r²SCAN+U with spin-orbit coupling predicts that the zinc manganese oxide ZnMnO2 [#122] has a net canted moment per magnetic ion of 0.003 μB and an angle of spin canting of 0.03 degrees.